1. Na6MgZr3Si2O8(PO4)4 (-111) (space group P1): r²SCAN+rVV10 specific surface energy 0.9 J/m2
2. PdSnS (210) (space group P213): r²SCAN specific surface energy 0.9 J/m2
3. LaYO2(O2) (space group Cm), (001) surface plane: r²SCAN specific surface energy 0.9 J/m2
4. CrCl2F (001) (space group Immm): r²SCAN+U+rVV10 specific surface energy 0.1 J/m2
5. TiAg3 (001) (space group P4/nmm): r²SCAN specific surface energy 1.0 J/m2
6. Ba3Y(BO3)3 (space group R-3), (11-20) surface: r²SCAN specific surface energy 0.8 J/m2
7. ThNi5Si3 (001) (space group Pnma), spin-restricted: r²SCAN specific surface energy 1.9 J/m2
8. MgZn3S4 (100) (space group P-43m): r²SCAN+rVV10 specific surface energy 0.9 J/m2
9. LaSbO4 (11-1) (space group P21/c): r²SCAN+rVV10 specific surface energy 1.1 J/m2
10. Hf6Rh7Ga16 (space group Fm-3m), (110) surface: r²SCAN specific surface energy 1.5 J/m2
11. monoclinic ZnAs2 (100): r²SCAN specific surface energy 0.4 J/m2
12. CuPaF6 (11-26) (space group R-3): r²SCAN+rVV10 (remark: perhaps lowered by a distortion) specific surface energy 0.3 J/m2
13. Al31BSb16P16 (30-1) (space group C2): r²SCAN specific surface energy 0.8 J/m2
14. Ga5Ge (space group Cmmm), (100) surface: r²SCAN specific surface energy 0.3 J/m2
15. Hf2Ga2Al (331) (space group Fdd2): r²SCAN specific surface energy 1.9 J/m2
16. CaScBi (space group P4/nmm), (001) surface: r²SCAN+rVV10 specific surface energy 0.5 J/m2